Calculated properties

monoclinic CuIr$_2$Mg$_3$ [C2/m], Au substitutional on Ir (AuIr), sublattice concentration 1/8 | PBEsol | electronic DOS in a window of about ±0.4 eV centered on the Fermi energy: 0.297 states/eV per atom
V4ZnGeC2 [P-6m2] | PET-OMAD-S (machine-learned potential) | formation enthalpy: -0.5 eV atom⁻¹